DFT (LDA) predicts that Au6In (space group P4/mmm) has a density of states within about 0.2 eV of the Fermi level of 0.310 states/eV per atom.
hybrid DFT (HSE06) gives MgAg₄Zn₂Ga (space group P4/mmm) (remark: doubtful: it relaxed to a cell whose proportions differ from the given one's by over 8%) a density of states within about 0.2 eV of the Fermi level of 0.213 states/eV per atom.
MS0 gives HfTi₂Re (space group Immm) a density of states within about 0.2 eV of the Fermi level of 0.923 states/eV per atom and a mean Fermi velocity of 2.962 10⁵ m/s.
SCAN+rVV10 predicts that Zr₂TiGa (space group P4/mmm) (on the lattice of Zr2TiSn) has a density of states within about 0.2 eV of the Fermi level of 0.945 states/eV per atom.
PBEsol+SOC predicts that ordered V₃Al₀.₅Ga₀.₅ (space group Pm3̄) (on the lattice of V6AlSn) has a density of states within about 0.2 eV of the Fermi level of 1.815 states/eV per atom, a largest spin moment on one atom of 0.272 μB and a largest orbital moment on one atom, in size of 0.005 μB.
DFT (r2SCAN) gives LaCoP (space group I4₁md) (-0.8% biaxial strain in the (001) plane) a density of states within about 0.2 eV of the Fermi level of 0.956 states/eV per atom, an energy relative to the unstrained cell of 1.265 meV/atom and a mean in-plane stress, positive in tension of -1.486 GPa.
WC predicts that CuNi₂Al₃ (space group P4/mmm) has a density of states within about 0.2 eV of the Fermi level of 0.318 states/eV per atom.
PBEsol+D3(BJ) predicts that Au₄CuIn (space group P3m1) has a density of states within about 0.2 eV of the Fermi level of 0.273 states/eV per atom.
DFT (r2SCAN) gives RuPt₂ (space group Immm) a density of states within about 0.2 eV of the Fermi level of 1.499 states/eV per atom and a mean Fermi velocity of 3.568 10⁵ m/s.
hybrid DFT (HSE06) predicts that MoCu₂ (space group Fd3̄m) (on the lattice of MoNi2) has a density of states within about 0.2 eV of the Fermi level of 0.603 states/eV per atom.
DFT (LDA) gives Ag₂CuIn (space group I4/mmm) a density of states within about 0.2 eV of the Fermi level of 0.308 states/eV per atom.
DFT-PBEsol gives GdTaSbO (space group P4/nmm) a density of states within about 0.2 eV of the Fermi level of 0.560 states/eV per atom, a spin polarisation near the Fermi level of 11.54 % and a largest spin moment on one atom of 6.758 μB.
hybrid DFT (HSE06) gives Sc2CH2 (space group P-3m1) (+1% biaxial strain in the (0001) plane, other dimensions held) a density of states within about 0.2 eV of the Fermi level of 0.083 states/eV per atom, an energy relative to the unstrained cell of 2.193 meV/atom and a mean in-plane stress, positive in tension of 3.204 GPa.
MS2 predicts that LaYSeS (space group R3m) has a density of states within about 0.2 eV of the Fermi level of 0.433 states/eV per atom and a mean Fermi velocity of 4.998 10⁵ m/s.
DFT (LDA) gives CsCl-type PdIn (+1% biaxial strain in the (111) plane) a density of states within about 0.2 eV of the Fermi level of 0.354 states/eV per atom, a mean Fermi velocity of 9.885 10⁵ m/s, an energy relative to the unstrained cell of 1.843 meV/atom and a mean in-plane stress, positive in tension of 2.099 GPa.
MS2 gives orthorhombic ruthenium diboride (+2.25% shear strain between [001] and [100]) a density of states within about 0.2 eV of the Fermi level of 0.183 states/eV per atom.